clean (100) surface of silicon with p(2×2) ordering of buckled dimers, Cl atom (bonded to Si of the surface; one of 2 alike) of reacted WCl5 (split into Cl3W (on Si) and 2 × Cl (on Si)), 0.85 nm⁻² coverage by PBEsol ΔSCF on r2SCAN+rVV10 geometries (remark: not checked against measurements; other products may be lower) → chemical shift ΔE_b of the chlorine 2p3/2 binding energy relative to chlorine bonded to hydrogen in HCl vapour -3.41 eV
the gas-phase ligand exchange Ir(Me-amd)(CO)2 + Si2H6 → IrH(CO)2 + CH3NC(CH3)N(CH3)SiH2SiH3, Me-amd: N,N'-dimethylacetamidinate by transition-state theory with Eckart tunneling on ωB97M-V//ωB97X-D3(BJ) (remark: not checked against measurements) → log10 of the per-collision reaction probability at 100 °C in the high-pressure limit -15.1, log10 of the per-collision reaction probability at 200 °C in the high-pressure limit -11.7, log10 of the per-collision reaction probability at 300 °C in the high-pressure limit -10.5, log10 of the per-collision reaction probability at 400 °C in the high-pressure limit -9.8
beta-Ga2O3 [C2/m], complex formed by Li at the Ga position and Ti at the Ga position, charge +1, spin 1, on the Ga site with 4 O at a mean 1.84 Å and the Ga site with 6 O at a mean 2.00 Å, about C1 symmetry, nucleus: Ga with 4 O at 1.82 to 1.89 Å, 4.73 Å from the atom with the most spin by DD-PBE0 on HSE06 geometries → ⁶⁹Ga nuclear quadrupole coupling eQV_zz/h 21.9 MHz, local spin population from Voronoi analysis -0.006 electrons
adsorbate-free monoclinic HfO2(-111), reaction CCTBA → CO* + C11H10Co2O5* (dissociative adsorption), slab model with a 1.31 nm² lateral cell by HSE06-D3(BJ)//r2SCAN+rVV10 (remark: r2SCAN+rVV10 missed its lab check on barriers; a higher saddle may lie on the way; a lower path may exist; a more strongly bound state lies off this path) → forward reaction barrier from the adsorbed state 2.08 eV, ΔE‡_overall, largest rise from any state to a subsequent one 2.08 eV